B3LYP predicts that Ca27PdC27Se8 [P-6m2] has a volume of 19.5 Å³ per atom.
r2SCAN+D4 gives PaPo2 [P-3m1] a volume of 41.4 Å³ per atom.
DFT (r2SCAN) gives the (0001) surface of ZrGa2 [P63/mmc] a surface energy of 1.34 J/m².
the study of a defect (r2SCAN, against HSE06's band edges, with one trapped carrier's self-interaction removed) predicts that hydrogen in an interstitial position (H_i) in ZrNb2O7 [C2/c] has a defect's formation energy in mid-gap, under the growth that favours it of -0.40 eV.